clean Si(001)-2×1 with a single Ga atom immediately beneath the site, reaction PH3(g) → PH2* + H* (dissociative adsorption) at the two atoms of one dimer (bare Si and bare Si), periodic surface cell, 2.36 nm²
functional: r²SCAN+rVV10
remark: the adsorbed state is at another site
ZPE contribution to the surface reaction barrier Ea, referenced to the adsorbed reactant: -0.09 eV
ZPE contribution to the adsorption energy of the precursor state before reaction: 0.09 eV

(2×1) Si(100) with H on every dimer atom, one each, etch step (*Si)2(*SiH)SiF + HF(g) + HF(g) → (*Si)2SiF2 + *SiH2 + HF(g) (HF breaking the Si-Si dimer bond, with a second HF as the proton's relay), 1.18 nm^2 surface supercell
functional: r²SCAN+rVV10
zero-point energy contribution to the activation energy from the adsorbed state: -0.12 eV
ZPE correction to the transition-state energy (vs. separated reactants): 0.03 eV
ZPE correction to the coadsorption energy of the two reactant molecules before reaction: 0.15 eV

bare Ru(0001), reaction Pt(MeCp)Me3 → C9H15Pt* + H* (dissociative adsorption), 1.01 nm² cell
functional: r²SCAN+rVV10
ZPE contribution to the surface reaction barrier Ea, referenced to the adsorbed reactant: -0.13 eV
ZPE correction to the transition state energy, referenced to the separated reactants: -0.16 eV
ZPE contribution to the adsorption energy of the precursor state before reaction: -0.04 eV
zero-point energy correction to the reaction energy from the separated reactants to the product: -0.14 eV

HfO2(001) (monoclinic, hydroxylated, bridging OH at 7.6 nm⁻²), Hf atom (in C9H24HfN3; bonded to 3 N, and to 3 O of the surface) of the adsorbed product of the step O-H* + Hf(NEtMe)4 → O-Hf(NEtMe)3* + HNEtMe, coverage 0.95 × 10¹⁴ cm⁻²
functional: PBEsol ΔSCF on r²SCAN+rVV10 geometries
remark: not checked against measurements; the product may have lower forms; less sure for a transition metal in a compound
Hf 4f7/2 binding energy shift relative to Hf bonded to 4 N in gas-phase Hf(NEtMe)4: 0.42 eV

c-diindium trioxide, O-site S (S_O)
functional: r²SCAN with HSE06 band edges
remark: a further charge may be stable
maximum stable charge state: 6 e
lowest thermodynamically stable charge state: 0.00 e

indium gallium zinc oxide (space group P2/m), Ga-site Rh (Rh_Ga), Ga and Zn ordered in rows, charge +1, spin 1/2, about Cs symmetry, nucleus: Rh with 5 O at 1.86 to 2.05 Å, part of the defect and with the most spin
functional: HSE06
remark: transition-metal guests' couplings missed their lab check; the orbital term is left out, and may be large
principal ¹⁰³Rh hyperfine value (smallest in size): 17.4 MHz
principal ¹⁰³Rh hyperfine value (middle in size): 30.2 MHz
principal ¹⁰³Rh hyperfine value (largest in size): 97.9 MHz
core-polarization part of the isotropic ¹⁰³Rh hyperfine coupling: 13.8 MHz

amorphous indium gallium zinc oxide with an atomic ratio of In:Ga:Zn = 2:1:2, O atom (bonded to 1 In and 3 Zn at 1.96 to 2.21 Å), quenched structure 4, no defects
functional: HSE06 on r²SCAN geometries
remark: such values missed their lab check; a learned potential made the glass; the sign means little, as η is near 1
C_Q(¹⁷O): -3.58 MHz

amorphous SiO2 surface with an OH density of 4.1 nm⁻², reaction O-H* + Ta(NMe2)5 → O-Ta(NMe2)4* + HNMe2 (Ta(NMe2)5 = pentakis(dimethylamido)tantalum) at a full inhibitor layer of (dimethylamino)trimethylsilane (bound by SiMe3(NMe2) + H* → SiC3H9* + C2H7N; 2.8 per nm²), lateral cell area 1.45 nm², under 10 Pa of gas
functional: transition-state theory on ωB97M-V//r²SCAN+rVV10
remark: not checked against measurements; a higher saddle may lie on the way; one patch of a glass that a learned potential made; the slab has a lower form; with estimated vibrations
common logarithm of the net per-site reaction rate in s⁻¹ at 150 °C, competition from other reactions ignored: -30.3
common logarithm of the net per-site reaction rate in s⁻¹ at 250 °C, competition from other reactions ignored: -25.3
common logarithm of the net per-site reaction rate in s⁻¹ at 350 °C, competition from other reactions ignored: -21.9

reaction Al(N(CH3)2)(CH3)* → Al(N(CH3)2)* + CH3* on Mo(111)
functional: RPBE//rev-vdW-DF2
remark: this method puts whole depositions too far uphill
ΔrE for separately adsorbed species: -0.04 eV

interfacial Cu in the Ru(0001)/bcc-Ta(110) coincidence-lattice supercell, one impurity atom per 0.76 nm², near-coincidence match of 6:5 surface cells, in-plane rotation 19.5°, misfit accommodated by straining the tantalum 0.2% and -1.8%
functional: RPBE
remark: the same calculation in r2SCAN missed its lab check; an idealized interface, with no sites tried inside the Ta; the conductor would break within itself first
effect of solute on work of separation, per solute atom, Rice-Wang (positive = cohesion-enhancing, negative = embrittling), Ru-side fracture surface carrying the solute: -0.46 eV

bare α-Al2O3(0001), surface Al atom (bonded to 5 O; 0.7 Å below the adsorbate-free surface's top heavy atom) beside reacted SiF2 (split into Si (on O) and 2 × F (on Al)), coverage 0.73 per nm²
functional: r²SCAN ΔSCF on r²SCAN+rVV10 geometries
remark: its lab check passed, but had no case like this; its calibration, in a metal, may not carry over; other products may be lower
aluminum 2p3/2 ionisation energy referred to the adsorbate-free surface's vacuum level after calibration against a single measured line: 78.77 eV

reaction Si2* → 2 Si* on Si-terminated CoSi2(111)
functional: optB88-vdW//rev-vdW-DF2
remark: not checked against measurements
ΔrE for separately adsorbed species: -0.35 eV

a-InGaO (In:Ga = 1:2), O atom (of a hydroxyl; neighbours Ga at 2.08 Å (which has 6 O), Ga at 2.09 Å (6 O), In at 2.26 Å (4 O); H at 0.969 Å; 0.97 Å from the defect) at interstitial H (charge -1; as a hydroxyl; nearest metals Ga at 2.3 Å, Ga at 2.5 Å, In at 2.7 Å, Ga at 2.9 Å and In at 3.1 Å)
functional: r2SCAN
remark: not checked against measurements; a learned potential made the glass; metals trap two of the electrons, and in HSE06 such forms are almost never as stable as charge +1; without the cell's charged background, about 0.2 eV higher per unit of positive charge; with the core hole its sign may differ
initial-state O 1s core-level shift (CLS) from the mean O binding energy in the defect-free film: 1.10 eV
initial-state contribution to the O 1s binding energy shift, referenced to the same atom with no defect present: 1.51 eV

the reaction SiCl* → Cl* + Si* on Rh(111)
functional: RPBE//rev-vdW-DF2
remark: not checked against measurements
ΔrE for separately adsorbed species: 0.49 eV

amorphous indium gallium zinc oxide with an atomic ratio of In:Ga:Zn = 1:1:4, O atom (neighbours Zn at 1.93 Å (which has 4 O), Zn at 1.95 Å (4 O), Zn at 1.95 Å (4 O), Zn at 2.31 Å (5 O); 2.36 Å from the defect) with the most spin in its sphere at interstitial H (charge 0; as H on metal; nearest metals Zn at 1.8 Å, Zn at 2.0 Å, In at 2.4 Å, Zn at 2.6 Å and In at 3.0 Å)
functional: HSE06 on r²SCAN geometries
remark: a learned potential made the glass; the structure isn't a minimum in HSE06; this form is never the stable one in HSE06
A_iso(¹⁷O): -27.0 MHz
principal value of A(¹⁷O) with the smallest magnitude: 16.0 MHz
intermediate-magnitude ¹⁷O A-tensor principal component: 16.0 MHz
¹⁷O hyperfine coupling Azz (largest-magnitude principal value): -115 MHz

Ag impurity at the fcc-Cu Σ13(320)[001] STGB, A = 0.69 nm² per solute
functional: PBEsol
remark: only its sign in r2SCAN was checked against measurements
change in ideal work of separation per segregant atom, Rice-Wang thermodynamic model, segregant remaining at its as-fractured site (negative if embrittling): -0.07 eV